| Crystal | Space group | Case | Method | Remark | Result |
|---|---|---|---|---|---|
| AgBC4N4 | P-43m | - | PBEsol+D3(BJ) | doubtful: it includes the strain energy of another functional's geometry | formation enthalpy 0.42 eV atom⁻¹ |
| Ba5In2Sn | Fmmm, #69 | Ga(Sn) center, 1 in 4 | DFT-HSE06 | - | substitutional energy 1.31 eV |
| C3NbTi2(10-10) surface | P-3m1, #164 | 10.7 Å film | HSE12 | - | calculated electronic band gap 0.00 eV |
| AuBa2Pd4Sn3 | P-4m2, #115 | Vac(Au) (q = 0) center, 40-atom cell, from the pure elements | PET-MAD-S 1.6 (machine-learned potential) | - | E_form 0.98 eV |
| NbW6Al | C2/m | - | HISS | - | volume per atom 15.8 A^3/atom |
| ordered Cd0.2Zn0.8Te | I-4, #82 | - | DFT-r2SCAN | - | electron effective mass m* 0.11 m₀ |
| As2Nb5Si | C2/c, #15 | - | DFT-HSE06 | - | density of electronic states g(E) within roughly 0.4 eV on either side of the Fermi level 0.425 states/eV per atom |
| Pt3S8Ti | P-3m1, #164 | - | r2SCAN+D3(BJ) | - | length of lattice vector a 3.517 Å; cell length c 21.22 Å |
| LaNiSi2 | R-3m, #166 | - | DFT-r2SCAN | - | length of lattice vector a 3.920 Å; cell length c 16.43 Å; volumetric mass density 5.779 g/cm3; average distance from each atom to its closest neighbor 2.536 Å; smallest interatomic separation 2.352 Å |
| Au2AgCuIn2 | P-4m2 | neutral H interstitial, 24-atom cell, from the pure elements | BEEF-vdW | doubtful: it includes the strain energy of another functional's geometry | E_form 1.20 eV |
| FeIY | C2/m, #12 | - | r2SCAN+D3(BJ) | - | density of electronic states g(E) within roughly 0.4 eV on either side of the Fermi level 0.371 states/eV per atom; spin polarization near the Fermi level -43.19 %; largest atomic spin magnetic moment 1.739 μB |
| O6OsRhSr2 | R-3, #148 | - | MACE-MPA-0 (machine-learned potential) | - | volume per atom 12.8 A^3/atom |